First-principles data

The (10-10) surface of CoNi2Si6 in P-3m1 (9.8 Å film) was studied in vdW-DF, where its work function equals 4.7 eV.
Within LDA, a neutral Te vacancy (site 2 of 4) in Mo3ReS4Te4 in Pm (24-atom cell, from the pure elements) (remark: doubtful: it includes the strain energy of another functional's geometry) is found to have a formation energy of 1.9 eV.
A neutral V_Ni center (site 2 of 3) in monoclinic Ge₂Ni₃Pt₅Si₆ in Pm, monoclinic (32-atom host supercell, chemical potentials taken from the elemental phases) was studied in WC (remark: doubtful: it includes the strain energy of another functional's geometry), where its formation energy equals 1.6 eV.
Within GGA-PBE, the orthorhombic P₂SSi₂ (010) surface in Cmc2₁, orthorhombic (9.4 Å thick layer) is found to have an ionization potential of 5.4 eV.
Within GGA-PBE, the 2H-Si (10-10) surface (13.3 Å slab, dangling bonds saturated with H) is found to have a surface energy relative to the bulk and H2 molecules of 0.112 J/m².
Within PET-OMat-S+D3(BJ) (machine-learned potential), the tetragonal ClIRb₂ (110) surface in P4/mmm, tetragonal (14.6 Å thick layer) is found to have a surface energy of 0.2 J/m2.
Within MACE-MPA-0 (machine-learned potential), a neutral Ru_Pt center in orthorhombic PtRu₃ in Imm2, orthorhombic (in the ruthenium-rich limit, using a cell of 36 atoms) is found to have a formation energy of -0.2 eV.
the hexagonal NZr (10-10) surface in P6₃/mmc, hexagonal (8.3 Å thick layer) was studied in LDA, where its work function equals 3.6 eV. Measurements on NZr (Fm-3m) find a work function of 3.9 eV.
Within WC, a La_Ba center in rock-salt BaO (sublattice concentration 1/16) (remark: doubtful) is found to have a net spin moment of the cell of 0.148 μB and a largest spin moment on one atom of 0.003 μB.
Within r²SCAN, a N_C center (site 2 of 3) in hexagonal CSn in P6₃mc, hexagonal (sublattice concentration 1/18) (remark: doubtful: the moment doesn't fit the electron count, so bands are partly filled on this k-mesh) is found to have a net spin moment of the cell of 0.872 μB and a largest spin moment on one atom of 0.075 μB.
the monoclinic HfO₄Zr (001) surface in P2₁/m, monoclinic (7.1 Å thick layer) was studied in RPBE (remark: doubtful: the cells may differ in a second way, such as a distortion that only some of them made, so their differences needn't come from the stated change), where its ionization potential equals 5.6 eV.
Within GGA-PBE, tetragonal As₂BaNi₂ (remark: doubtful: it includes the strain energy of another functional's geometry) is found to have a formation energy of -0.6 eV/atom.
Within rigid-ion Morse (force field), the (001) surface of Al4GeO8 in C2/m (15.1 Å film) is found to have a surface energy of 2.4 J/m2.
A Sc_Zr center in rhombohedral Ge₃N₈Zr₃ in R3, rhombohedral (sublattice concentration 1/6) was studied in GGA-PBEsol, where its lattice constant a equals 9.393 Å, its lattice constant c equals 6.834 Å, its mean distance from the doped site to its 4 nearest neighbours equals 2.096 Å and its change in volume per atom equals 1.332 %.
the tetragonal CoFe₂Pd (110) surface in P4/mmm, tetragonal (5.7 Å thick layer) was studied in LDA, where its density of states within about 0.2 eV of the Fermi level equals 0.762 states/eV per atom, its spin polarisation near the Fermi level equals -57.80 % and its largest spin moment on one atom equals 2.860 μB.
orthorhombic CdMg₃O₄ in Amm2, orthorhombic was studied in GGA-PBEsol, where its electron effective mass equals 0.30 m_e.